DFT results

Task: estimate the DFT (r2SCAN) result for Nb12IrPt3 [Pmmm].
Answer: unscreened plasma energy of free electrons 2.58 eV, least unscreened plasma energy over polarisations 2.41 eV, lowest plasmon 13.99 eV, plasmonic quality −ε1/ε2 at 633 nm 0.16, sunlight absorbed by an opaque piece 32 % and daylight through a 10 nm film 11 %

Q: What does DFT (r2SCAN) give for YRu$_{2}$Ga$_{2}$B [P4/mmm]?
A: The unscreened plasma energy of free electrons is 3.38 eV, the sunlight absorbed by an opaque piece is 50 %, the daylight through a 10 nm film is 33 % and the mean interband ε2 from 800 to 2500 nm is 32.